4H-CSi, Si-O pair (Si_C–O_C), 4H structure, charge state 0, at the carbon site coordinated by 4 silicon atoms at 1.89 Å / r2SCAN (remark: such values missed their lab check; the frozen core may make Si's shifts 10 to 20% too large) / initial-state chemical shift of the silicon 2p binding energy for one atom 3.2 Å from the centre of the defect, referenced to the perfect lattice: 0.09 eV / initial-state chemical shift of the silicon 2p binding energy for one atom 3.7 Å from the centre of the defect, referenced to the perfect lattice: -0.53 eV / initial-state chemical shift of the silicon 2p binding energy for one atom 4.2 Å from the centre of the defect, referenced to the perfect lattice: 0.04 eV
gas-phase abstraction Rh(EtCp)(cod) + CH3 → Rh(cyclo[C(CHCH3)CHCHCHCH])(cod) + CH4, cod: 1,5-cyclooctadiene / ωB97M-V//ωB97X-D3(BJ) (remark: this method missed its lab check on transition metals' reaction enthalpies) / enthalpy change of the reaction at 298 K: -66.3 kJ/mol / ΔG of reaction at 100 °C and 1 bar: -67.5 kJ/mol / ΔG of reaction at 200 °C and 1 bar: -67.4 kJ/mol / ΔG of reaction at 300 °C and 1 bar: -67.3 kJ/mol / ΔG of reaction at 400 °C and 1 bar: -67.1 kJ/mol
carbon-bridged OSG (SiCOH) with bridging CH2:O = 1:3 (model Si32C16O48H32), reaction Si-C + HBr → Si-Br + H-C of one molecule with one Si-C bond, saddle-point configuration for scission of one 1.85 Å bond selected as typical, 2 O and 2 C on the attacked Si, 2 H and 2 Si on the outgoing C, whose other bonds start at 109°, 109° and 110° to it / r2SCAN+rVV10 (remark: the glass is a bond-switching model) / QTAIM charge of the attacked Si center: 2.95 e / partial charge (Bader) on the leaving C: -1.13 e / partial charge (Bader) on the molecule's Br: -0.64 e / Bader charge on the transferred H atom: 0.08 e
(100)-oriented TiO2/ZrO2 superlattice in the rutile structure, P2 phase, 7/1 stacking of cation planes, no applied stress / PBEsol (remark: not checked against measurements; the rutile cell can't hold a distortion that may lower it) / softest optical mode frequency at Γ (48 atoms per cell, LO-TO splitting not included): 56 1/cm / maximum optical phonon frequency at Γ (48-atom cell, LO–TO splitting neglected): 800 1/cm
titanium silicide (TiSi) (space group Pnma), P at a vacancy trap on the Si sublattice, P adjacent to 2 Si and 7 Ti / r2SCAN (remark: rough, from a coarse k-mesh) / relaxation volume ΔV_rel: -2.4 Å3
extra Y atom in organosilicate glass (SiCOH) with one methyl group to each Si, charge state 0, averaged over the lowest-energy site in each cell / r2SCAN (remark: this method missed its lab check; the glass is a bond-switching model) / minimum interatomic distance to Y: 2.09 Å
an α-In2Se3-type monolayer of GaInSe2Te (Se-Ga-Te-In-Se from the bottom), the polar form is the one with its fourfold metal below, lowest form kept from a search in a 1×1 cell, on the polar form's lattice, space group P3m1 / r2SCAN+rVV10 (remark: not checked against measurements; rough, as the gap is nearly or fully closed; the gap closes away from the polar form, so it's sensitive to the k-mesh; only roughly relaxed, and may have returned to the polar or another known form) / relative energy (polar phase set to zero): -3.00 meV per 5-atom cell
two-step (AB) thermal ALD of Pt on single-crystal Pt(111), A = PtF6, B = SiH4, doses: 10 Pa for 2 s then 100 Pa for 10 s, with 5 s purges / a mean-field microkinetic model on rev-vdW-DF2 (worse than guessing on published processes) (remark: this model missed its lab check; some by-products' volatility is assumed; saturation is unsure, as dense layers rebuild the surface; rests on which adsorbates are assumed to crowd each other; the precursor may go on decomposing, so the real window may end far lower; the film may be impure; by-products leave only because the model's crowding weakens their binding; the window has gaps) / upper bound of the ALD temperature window, 50–400 °C scan: 400 °C